DFT results

Calculations on the (001) surface of TaV2Ge6 (C222) (13.2 Å film) with PBEsol+DMFT yield a largest lasting moment of a d shell in the paramagnet of 1.533 μB, a largest instantaneous moment of a d shell of 2.412 μB and a mass enhancement of the quasiparticles of 1.922. Calculations on the (100) surface of V2GeO6 (C2/m) (6.9 Å film) with PBEsol+DMFT yield a largest lasting moment of a d shell in the paramagnet of 0.832 μB, a largest instantaneous moment of a d shell of 1.592 μB and a mass enhancement of the quasiparticles of 2.570. Calculations on a silver atom occupying a molybdenum lattice site (Ag_Mo) in cubic perovskite BaMoO₃ (1/8 substitution) with PBEsol+DMFT yield a largest lasting moment of a d shell in the paramagnet of 1.580 μB and a largest instantaneous moment of a d shell of 2.163 μB. With PBEsol+DMFT, we obtain for NbW2S3Se3 (P3m1) a largest lasting moment of a d shell in the paramagnet of 0.224 μB and a largest instantaneous moment of a d shell of 1.698 μB. With PBEsol+DMFT, we obtain for the (100) face of SrNi₂Si₂N (I4/mmm, no. 139) (thickness t = 7.6 Å) a largest lasting moment of a d shell in the paramagnet of 0.047 μB, a largest instantaneous moment of a d shell of 0.971 μB and a mass enhancement of the quasiparticles of 1.135. Calculations on a germanium atom occupying an aluminum lattice site (Ge_Al) in MnAlF₅ (Cmcm, no. 63) (1/6 substitution) with PBEsol+DMFT yield a largest lasting moment of a d shell in the paramagnet of 4.926 μB and a largest instantaneous moment of a d shell of 4.933 μB. Calculations on a tin atom occupying a gallium lattice site (Sn_Ga) in L21 NbCo₂Ga (1/8 substitution) with PBEsol+DMFT yield a largest lasting moment of a d shell in the paramagnet of 0.594 μB and a largest instantaneous moment of a d shell of 1.699 μB. With PBEsol+DMFT, we obtain for Mo₂C (R-3m, no. 166) a largest lasting moment of a d shell in the paramagnet of 0.086 μB, a largest instantaneous moment of a d shell of 1.746 μB and a mass enhancement of the quasiparticles of 1.099.